Relaxed structures from a DFT study of Ru(chd)(CO)3 adsorbed on Al/Ru-terminated RuAl(110)

They can include metastable forms and reference structures, such as a clean host or a free molecule. Learned potentials proposed many of the starting structures, and made any amorphous part.

A slab (Al56C9H8O3Ru57), relaxed in rev-vdW-DF2 with the first 56 atoms held:
133
Lattice="14.6617 0 0 -4.8872 12.0953 0 0 0 25" pbc="T T F"
Al 3.665 0 6
Al 10.996 0 6
Ru 1.222 0.864 6
Ru 8.553 0.864 6
Al 6.109 1.728 6
Al 13.44 1.728 6
Ru 3.665 2.592 6
Ru 10.996 2.592 6
Al 1.222 3.456 6
Al 8.553 3.456 6
Ru -1.222 4.32 6
Ru 6.109 4.32 6
Al 3.665 5.184 6
Al 10.996 5.184 6
Ru 1.222 6.048 6
Ru 8.553 6.048 6
Al -1.222 6.912 6
Al 6.109 6.912 6
Ru 3.665 7.776 6
Ru 10.996 7.776 6
Al 1.222 8.639 6
Al 8.553 8.639 6
Ru -1.222 9.503 6
Ru 6.109 9.503 6
Al -3.665 10.367 6
Al 3.665 10.367 6
Ru 1.222 11.231 6
Ru 8.553 11.231 6
Al 0 0 8.116
Al 7.331 0 8.116
Ru 4.887 0.864 8.116
Ru 12.218 0.864 8.116
Al 2.444 1.728 8.116
Al 9.774 1.728 8.116
Ru 0 2.592 8.116
Ru 7.331 2.592 8.116
Al 4.887 3.456 8.116
Al 12.218 3.456 8.116
Ru 2.444 4.32 8.116
Ru 9.774 4.32 8.116
Al 0 5.184 8.116
Al 7.331 5.184 8.116
Ru -2.444 6.048 8.116
Ru 4.887 6.048 8.116
Al 2.444 6.912 8.116
Al 9.774 6.912 8.116
Ru 0 7.776 8.116
Ru 7.331 7.776 8.116
Al -2.444 8.639 8.116
Al 4.887 8.639 8.116
Ru 2.444 9.503 8.116
Ru 9.774 9.503 8.116
Al 0 10.367 8.116
Al 7.331 10.367 8.116
Ru -2.444 11.231 8.116
Ru 4.887 11.231 8.116
Al 3.676 0.01 10.19
Ru 8.559 0.846 10.217
Ru 1.225 0.867 10.209
Al 6.116 1.717 10.197
Al 13.441 1.724 10.219
Ru 3.673 2.596 10.204
Ru 11.01 2.571 10.229
Al 1.22 3.444 10.227
Al 8.561 3.452 10.207
Ru -1.207 4.31 10.217
Ru 6.11 4.31 10.206
Al 3.668 5.181 10.21
Al 10.992 5.173 10.198
Ru 1.229 6.044 10.206
Ru 8.54 6.048 10.205
Al -1.213 6.91 10.197
Al 6.093 6.902 10.197
Ru 3.658 7.773 10.206
Ru 11 7.776 10.225
Al 1.219 8.633 10.213
Al 8.571 8.648 10.236
Ru -1.217 9.513 10.201
Ru 6.103 9.5 10.203
Al -3.671 10.356 10.239
Al 3.674 10.366 10.225
Ru 1.223 11.223 10.203
Al 6.108 12.089 10.229
Ru 8.552 11.237 10.258
Ru 4.89 0.869 12.298
Al 2.44 1.758 12.314
Al 9.73 1.801 12.301
Ru 7.299 2.58 12.292
Al 4.873 3.463 12.34
Al 12.17 3.505 12.298
Ru 2.443 4.339 12.296
Ru 9.757 4.363 12.31
Al 0.005 5.19 12.341
Ru -2.443 6.065 12.28
Ru 4.869 6.05 12.307
Al 2.427 6.921 12.346
Al 9.76 6.93 12.297
Ru 7.296 7.704 12.275
Ru -0.017 7.769 12.304
Al 4.879 8.648 12.32
Al -2.433 8.672 12.297
Ru 2.446 9.494 12.297
Al 7.315 10.268 12.268
Al 0.043 10.352 12.342
Ru -2.345 11.257 12.285
Al -4.766 12.053 12.291
Al 2.428 12.085 12.338
Ru -0.054 2.563 12.393
Al 7.307 5.143 12.35
Ru 4.904 11.264 12.401
Ru 12.163 0.904 12.541
Ru 9.761 9.554 12.48
C 13.787 1.234 13.833
C 6.378 11.713 13.891
H 10.328 8.878 14.123
O -0.45 2.193 14.527
H 7.744 8.525 14.608
Ru 8.382 11.4 14.57
O 5.351 11.594 14.585
C 9.675 9.612 14.765
C 8.342 9.229 15.203
H -3.438 11.055 15.167
C 10.287 10.638 15.554
C 12.767 0.407 16.031
C 7.828 9.882 16.326
H 6.754 9.791 16.52
O 12.464 1.068 16.924
C 10.136 10.635 17.061
H -4.297 11.64 17.447
H -3.763 9.962 17.491
C 8.725 10.195 17.502
H 8.779 9.266 18.098
H 8.256 10.942 18.156

A slab (Al56C9H8O3Ru57), relaxed in rev-vdW-DF2 with the first 56 atoms held:
133
Lattice="14.6617 0 0 -4.8872 12.0953 0 0 0 25" pbc="T T F"
Al 3.665 0 6
Al 10.996 0 6
Ru 1.222 0.864 6
Ru 8.553 0.864 6
Al 6.109 1.728 6
Al 13.44 1.728 6
Ru 3.665 2.592 6
Ru 10.996 2.592 6
Al 1.222 3.456 6
Al 8.553 3.456 6
Ru -1.222 4.32 6
Ru 6.109 4.32 6
Al 3.665 5.184 6
Al 10.996 5.184 6
Ru 1.222 6.048 6
Ru 8.553 6.048 6
Al -1.222 6.912 6
Al 6.109 6.912 6
Ru 3.665 7.776 6
Ru 10.996 7.776 6
Al 1.222 8.639 6
Al 8.553 8.639 6
Ru -1.222 9.503 6
Ru 6.109 9.503 6
Al -3.665 10.367 6
Al 3.665 10.367 6
Ru 1.222 11.231 6
Ru 8.553 11.231 6
Al 0 0 8.116
Al 7.331 0 8.116
Ru 4.887 0.864 8.116
Ru 12.218 0.864 8.116
Al 2.444 1.728 8.116
Al 9.774 1.728 8.116
Ru 0 2.592 8.116
Ru 7.331 2.592 8.116
Al 4.887 3.456 8.116
Al 12.218 3.456 8.116
Ru 2.444 4.32 8.116
Ru 9.774 4.32 8.116
Al 0 5.184 8.116
Al 7.331 5.184 8.116
Ru -2.444 6.048 8.116
Ru 4.887 6.048 8.116
Al 2.444 6.912 8.116
Al 9.774 6.912 8.116
Ru 0 7.776 8.116
Ru 7.331 7.776 8.116
Al -2.444 8.639 8.116
Al 4.887 8.639 8.116
Ru 2.444 9.503 8.116
Ru 9.774 9.503 8.116
Al 0 10.367 8.116
Al 7.331 10.367 8.116
Ru -2.444 11.231 8.116
Ru 4.887 11.231 8.116
Al 10.996 0.005 10.204
Ru 1.221 0.863 10.21
Ru 8.555 0.877 10.209
Al 6.117 1.724 10.247
Al 13.439 1.727 10.209
Ru 3.675 2.597 10.232
Ru 10.997 2.598 10.21
Al 1.21 3.446 10.19
Al 8.546 3.459 10.221
Ru -1.225 4.32 10.214
Ru 6.113 4.323 10.211
Al 3.664 5.191 10.247
Al 10.999 5.185 10.207
Ru 1.22 6.029 10.219
Ru 8.559 6.053 10.215
Al -1.218 6.908 10.203
Al 6.107 6.904 10.219
Ru 3.676 7.773 10.212
Ru 10.999 7.775 10.208
Al 1.221 8.638 10.202
Al 8.558 8.643 10.207
Ru -1.224 9.498 10.212
Ru 6.114 9.503 10.208
Al -3.667 10.368 10.211
Al 3.662 10.366 10.202
Ru 1.204 11.236 10.219
Ru 8.55 11.23 10.21
Al -1.233 12.087 10.189
Al 0.012 0.005 12.333
Ru 12.222 0.856 12.303
Al 2.445 1.728 12.325
Al 9.796 1.731 12.34
Ru -0.001 2.605 12.294
Al 4.94 3.493 12.262
Al 12.219 3.451 12.343
Ru 9.786 4.331 12.295
Al 0.004 5.181 12.347
Al 7.32 5.178 12.332
Ru -2.439 6.056 12.302
Al 2.39 6.936 12.283
Al 9.782 6.918 12.338
Ru -0.025 7.782 12.302
Ru 7.343 7.78 12.289
Al -2.461 8.648 12.342
Al 4.896 8.659 12.344
Ru 2.439 9.489 12.298
Ru 9.768 9.506 12.309
Al 0 10.373 12.344
Al 7.334 10.366 12.344
Ru -2.426 11.229 12.292
Ru 4.9 11.234 12.29
Al 2.466 12.043 12.279
Ru 4.909 0.884 12.444
Ru 7.35 2.567 12.391
Ru 2.467 4.329 12.445
Ru 4.865 6.075 12.392
C 5.762 1.869 13.895
C 3.675 4.81 13.896
O 6.848 1.95 14.502
O 4.116 5.804 14.504
Ru 3.83 2.704 14.608
H 2.397 0.092 14.761
H 0.896 2.183 14.759
C 2.628 0.968 15.382
C 1.799 2.123 15.381
C 5.101 3.61 15.694
H 4.575 0.291 16.016
H 1.779 4.186 16.009
C 3.827 1.079 16.149
C 2.286 3.225 16.145
O 5.845 4.138 16.393
C 3.749 1.702 17.53
C 2.851 2.957 17.527
H 4.762 1.946 17.882
H 3.409 3.838 17.875
H 3.357 0.942 18.229
H 2.006 2.835 18.227

A slab (Al56C9H8O3Ru57), relaxed in rev-vdW-DF2 with the first 56 atoms held:
133
Lattice="14.6617 0 0 -4.8872 12.0953 0 0 0 25" pbc="T T F"
Al 3.665 0 6
Al 10.996 0 6
Ru 1.222 0.864 6
Ru 8.553 0.864 6
Al 6.109 1.728 6
Al 13.44 1.728 6
Ru 3.665 2.592 6
Ru 10.996 2.592 6
Al 1.222 3.456 6
Al 8.553 3.456 6
Ru -1.222 4.32 6
Ru 6.109 4.32 6
Al 3.665 5.184 6
Al 10.996 5.184 6
Ru 1.222 6.048 6
Ru 8.553 6.048 6
Al -1.222 6.912 6
Al 6.109 6.912 6
Ru 3.665 7.776 6
Ru 10.996 7.776 6
Al 1.222 8.639 6
Al 8.553 8.639 6
Ru -1.222 9.503 6
Ru 6.109 9.503 6
Al -3.665 10.367 6
Al 3.665 10.367 6
Ru 1.222 11.231 6
Ru 8.553 11.231 6
Al 0 0 8.116
Al 7.331 0 8.116
Ru 4.887 0.864 8.116
Ru 12.218 0.864 8.116
Al 2.444 1.728 8.116
Al 9.774 1.728 8.116
Ru 0 2.592 8.116
Ru 7.331 2.592 8.116
Al 4.887 3.456 8.116
Al 12.218 3.456 8.116
Ru 2.444 4.32 8.116
Ru 9.774 4.32 8.116
Al 0 5.184 8.116
Al 7.331 5.184 8.116
Ru -2.444 6.048 8.116
Ru 4.887 6.048 8.116
Al 2.444 6.912 8.116
Al 9.774 6.912 8.116
Ru 0 7.776 8.116
Ru 7.331 7.776 8.116
Al -2.444 8.639 8.116
Al 4.887 8.639 8.116
Ru 2.444 9.503 8.116
Ru 9.774 9.503 8.116
Al 0 10.367 8.116
Al 7.331 10.367 8.116
Ru -2.444 11.231 8.116
Ru 4.887 11.231 8.116
Al 3.67 0.003 10.214
Al 11.019 0.01 10.2
Ru 1.227 0.871 10.206
Al 6.12 1.732 10.19
Al 13.44 1.738 10.188
Ru 3.661 2.587 10.202
Al 8.526 3.431 10.224
Al 1.225 3.461 10.194
Ru -1.214 4.327 10.207
Ru 6.092 4.332 10.207
Al 3.643 5.17 10.202
Al 11.018 5.189 10.232
Ru 8.55 6.025 10.222
Ru 1.21 6.054 10.21
Al -1.242 6.902 10.24
Al 6.119 6.933 10.238
Ru 3.663 7.76 10.199
Ru 10.998 7.789 10.193
Al 1.23 8.644 10.209
Al 8.534 8.631 10.226
Ru -1.208 9.501 10.212
Ru 6.106 9.512 10.218
Al -3.642 10.378 10.206
Al 3.645 10.357 10.19
Ru 1.218 11.234 10.206
Ru 8.572 11.228 10.204
Ru 8.563 0.86 10.26
Ru 10.968 2.605 10.271
Al 9.736 6.974 12.23
Ru 12.337 0.826 12.284
Ru 4.956 0.894 12.289
Al 2.487 1.699 12.338
Ru 0.035 2.593 12.286
Al 12.268 3.441 12.3
Al 4.849 3.458 12.335
Ru 2.404 4.301 12.308
Al -0.035 5.213 12.347
Al 7.245 5.25 12.257
Ru 4.796 6.03 12.288
Al 2.398 6.908 12.339
Ru 0.001 7.806 12.296
Al -2.437 8.622 12.344
Al 4.851 8.568 12.325
Ru 2.458 9.502 12.311
Ru 9.822 9.53 12.278
Ru 4.926 11.109 12.257
Ru -2.388 11.216 12.317
Al -4.796 12.093 12.347
Al 2.467 12.084 12.324
Al 9.903 1.527 12.384
Ru 7.336 2.672 12.434
Ru 12.189 6.038 12.38
Ru 7.312 7.81 12.441
Al 0.034 10.391 12.355
Al 7.391 10.385 12.354
Ru 9.801 4.323 12.462
C 8.796 2.87 13.785
C 10.218 5.217 14.148
C 7.582 6.549 14.139
O 9.535 1.911 14.242
Ru 8.199 4.626 14.644
O 11.132 5.741 14.74
O 7.221 7.568 14.697
H 5.509 3.98 15.504
H 7.31 2.319 16.047
C 6.417 4.347 15.993
C 7.435 3.384 16.253
H 5.661 6.32 16.366
C 8.709 3.92 16.622
H 9.588 3.282 16.727
C 8.742 5.351 16.671
H 9.728 5.818 16.74
C 6.244 5.55 16.891
H 7.688 7.175 17.082
C 7.609 6.107 17.328
H 5.639 5.248 17.765
H 7.735 6.029 18.423

A slab (Al56C9H8O3Ru57), relaxed in rev-vdW-DF2 with the first 56 atoms held:
133
Lattice="14.6617 0 0 -4.8872 12.0953 0 0 0 25" pbc="T T F"
Al 3.665 0 6
Al 10.996 0 6
Ru 1.222 0.864 6
Ru 8.553 0.864 6
Al 6.109 1.728 6
Al 13.44 1.728 6
Ru 3.665 2.592 6
Ru 10.996 2.592 6
Al 1.222 3.456 6
Al 8.553 3.456 6
Ru -1.222 4.32 6
Ru 6.109 4.32 6
Al 3.665 5.184 6
Al 10.996 5.184 6
Ru 1.222 6.048 6
Ru 8.553 6.048 6
Al -1.222 6.912 6
Al 6.109 6.912 6
Ru 3.665 7.776 6
Ru 10.996 7.776 6
Al 1.222 8.639 6
Al 8.553 8.639 6
Ru -1.222 9.503 6
Ru 6.109 9.503 6
Al -3.665 10.367 6
Al 3.665 10.367 6
Ru 1.222 11.231 6
Ru 8.553 11.231 6
Al 0 0 8.116
Al 7.331 0 8.116
Ru 4.887 0.864 8.116
Ru 12.218 0.864 8.116
Al 2.444 1.728 8.116
Al 9.774 1.728 8.116
Ru 0 2.592 8.116
Ru 7.331 2.592 8.116
Al 4.887 3.456 8.116
Al 12.218 3.456 8.116
Ru 2.444 4.32 8.116
Ru 9.774 4.32 8.116
Al 0 5.184 8.116
Al 7.331 5.184 8.116
Ru -2.444 6.048 8.116
Ru 4.887 6.048 8.116
Al 2.444 6.912 8.116
Al 9.774 6.912 8.116
Ru 0 7.776 8.116
Ru 7.331 7.776 8.116
Al -2.444 8.639 8.116
Al 4.887 8.639 8.116
Ru 2.444 9.503 8.116
Ru 9.774 9.503 8.116
Al 0 10.367 8.116
Al 7.331 10.367 8.116
Ru -2.444 11.231 8.116
Ru 4.887 11.231 8.116
Al 3.665 0.004 10.204
Ru 1.224 0.876 10.209
Ru 8.552 0.863 10.21
Al 6.108 1.727 10.209
Al 13.448 1.724 10.247
Ru 3.666 2.598 10.209
Ru 11.006 2.597 10.233
Al 8.541 3.446 10.19
Al 1.215 3.459 10.221
Ru -1.217 4.323 10.211
Ru 6.106 4.32 10.213
Al 3.669 5.185 10.207
Al 10.995 5.19 10.247
Ru 8.551 6.029 10.219
Ru 1.228 6.053 10.215
Al -1.224 6.904 10.219
Al 6.113 6.908 10.203
Ru 3.668 7.775 10.208
Ru 11.007 7.772 10.212
Al 1.228 8.643 10.207
Al 8.552 8.637 10.202
Ru -1.217 9.502 10.208
Ru 6.107 9.497 10.212
Al -3.668 10.365 10.202
Al 3.663 10.367 10.211
Ru 1.219 11.229 10.21
Ru 8.535 11.236 10.219
Al 6.097 12.086 10.189
Al 7.343 0.004 12.333
Ru 4.892 0.856 12.302
Al 2.466 1.73 12.34
Al 9.776 1.727 12.325
Ru 7.33 2.603 12.293
Al 4.888 3.451 12.343
Al 12.272 3.492 12.263
Ru 2.455 4.331 12.295
Al -0.01 5.178 12.332
Al 7.335 5.179 12.346
Ru 4.893 6.056 12.302
Al 2.451 6.918 12.338
Al 9.721 6.935 12.283
Ru 0.012 7.78 12.289
Ru 7.306 7.78 12.302
Al 4.87 8.648 12.342
Al -2.435 8.659 12.344
Ru 2.438 9.505 12.309
Ru 9.771 9.488 12.298
Al 0.004 10.366 12.343
Al 7.331 10.372 12.344
Ru -2.431 11.233 12.29
Ru 4.905 11.229 12.292
Al -4.864 12.042 12.279
Ru 12.241 0.883 12.443
Ru 0.02 2.566 12.39
Ru 9.799 4.328 12.445
Ru 12.196 6.074 12.392
C 13.097 1.864 13.892
C 11.007 4.807 13.897
O -0.48 1.943 14.501
O 11.449 5.801 14.504
Ru 11.165 2.701 14.606
H 9.731 0.09 14.757
H 8.233 2.183 14.765
C 9.964 0.964 15.38
C 9.137 2.12 15.385
C 12.439 3.606 15.69
H 11.913 0.282 16.006
H 9.121 4.181 16.021
C 11.166 1.071 16.143
C 9.628 3.219 16.151
O -1.477 4.133 16.387
C 11.094 1.69 17.526
C 10.196 2.944 17.531
H 12.108 1.932 17.876
H 10.752 3.824 17.884
H 10.705 0.927 18.223
H 9.35 2.816 18.23

A slab (Al56C9H8O3Ru57), relaxed in rev-vdW-DF2 with the first 56 atoms held:
133
Lattice="14.6617 0 0 -4.8872 12.0953 0 0 0 25" pbc="T T F"
Al 3.665 0 6
Al 10.996 0 6
Ru 1.222 0.864 6
Ru 8.553 0.864 6
Al 6.109 1.728 6
Al 13.44 1.728 6
Ru 3.665 2.592 6
Ru 10.996 2.592 6
Al 1.222 3.456 6
Al 8.553 3.456 6
Ru -1.222 4.32 6
Ru 6.109 4.32 6
Al 3.665 5.184 6
Al 10.996 5.184 6
Ru 1.222 6.048 6
Ru 8.553 6.048 6
Al -1.222 6.912 6
Al 6.109 6.912 6
Ru 3.665 7.776 6
Ru 10.996 7.776 6
Al 1.222 8.639 6
Al 8.553 8.639 6
Ru -1.222 9.503 6
Ru 6.109 9.503 6
Al -3.665 10.367 6
Al 3.665 10.367 6
Ru 1.222 11.231 6
Ru 8.553 11.231 6
Al 0 0 8.116
Al 7.331 0 8.116
Ru 4.887 0.864 8.116
Ru 12.218 0.864 8.116
Al 2.444 1.728 8.116
Al 9.774 1.728 8.116
Ru 0 2.592 8.116
Ru 7.331 2.592 8.116
Al 4.887 3.456 8.116
Al 12.218 3.456 8.116
Ru 2.444 4.32 8.116
Ru 9.774 4.32 8.116
Al 0 5.184 8.116
Al 7.331 5.184 8.116
Ru -2.444 6.048 8.116
Ru 4.887 6.048 8.116
Al 2.444 6.912 8.116
Al 9.774 6.912 8.116
Ru 0 7.776 8.116
Ru 7.331 7.776 8.116
Al -2.444 8.639 8.116
Al 4.887 8.639 8.116
Ru 2.444 9.503 8.116
Ru 9.774 9.503 8.116
Al 0 10.367 8.116
Al 7.331 10.367 8.116
Ru -2.444 11.231 8.116
Ru 4.887 11.231 8.116
Al 3.666 0.009 10.226
Ru 1.218 0.863 10.207
Ru 8.541 0.881 10.224
Al 6.108 1.725 10.226
Al 13.438 1.736 10.201
Ru 3.671 2.585 10.214
Ru 10.996 2.604 10.217
Al 1.22 3.454 10.2
Al 8.567 3.457 10.22
Ru -1.225 4.327 10.204
Ru 6.108 4.305 10.243
Al 3.646 5.179 10.197
Al 10.983 5.181 10.232
Ru 1.213 6.051 10.209
Ru 8.557 6.057 10.198
Al -1.224 6.914 10.212
Al 6.098 6.912 10.242
Ru 3.663 7.763 10.217
Ru 11.001 7.779 10.207
Al 1.222 8.645 10.2
Al 8.555 8.639 10.217
Ru -1.223 9.504 10.205
Ru 6.127 9.496 10.214
Al -3.661 10.371 10.21
Al 3.668 10.369 10.202
Ru 1.21 11.241 10.215
Ru 8.559 11.236 10.208
Al 6.105 12.093 10.2
Al 7.379 5.208 12.201
Al 0.014 0 12.34
Ru 12.244 0.862 12.289
Al 2.454 1.725 12.324
Al 9.811 1.671 12.299
Ru 0.004 2.591 12.299
Al 4.76 3.508 12.32
Al 12.232 3.459 12.338
Ru 2.377 4.346 12.294
Al -0.038 5.195 12.34
Ru 12.209 6.057 12.299
Al 2.449 6.906 12.344
Al 9.764 6.909 12.318
Ru 0.009 7.785 12.299
Al -2.432 8.637 12.339
Al 4.843 8.662 12.294
Ru 2.424 9.493 12.297
Ru 9.79 9.506 12.29
Al -0.008 10.365 12.343
Al 7.357 10.377 12.347
Ru -2.444 11.223 12.301
Ru 4.918 11.211 12.3
Al 2.499 12.046 12.3
Ru 4.94 0.879 12.384
Ru 9.748 4.277 12.417
Ru 4.915 6.063 12.44
Ru 7.305 7.794 12.381
Ru 7.368 2.555 12.528
C 5.84 2.185 13.826
C 8.187 3.925 13.929
C 6.251 6.339 13.902
Ru 6.212 4.303 14.42
O 6.764 7.337 14.455
O 5.453 1.25 14.553
O 9.243 3.975 14.584
H 3.398 4.772 15.413
C 4.396 4.821 15.861
H 4.565 6.961 15.885
H 4.511 2.648 16.048
C 5.023 3.602 16.172
C 6.99 4.954 16.422
H 8.079 5.036 16.448
C 6.43 3.643 16.464
H 7.004 2.731 16.633
C 4.754 6.108 16.555
H 6.704 7.053 16.813
C 6.213 6.098 17.037
H 4.058 6.234 17.405
H 6.254 5.969 18.134
